Simulation summary

Q: What does PBEsol on r2SCAN geometries give for solute Pd atoms in iridium dioxide (IrO₂) (#136) (rich limits set by the pure elements or spontaneous vacancies, ignoring other compounds) (remark: the same calculation in r2SCAN missed its lab check; this route is in doubt)?
A: The equilibrium Ea for Ir-vacancy-assisted diffusion from the ground-state site, Ir-rich is 7.36 eV and the equilibrium activation energy Q for diffusion via Ir vacancies in the O-rich limit, measured from its lowest-energy site is 4.71 eV.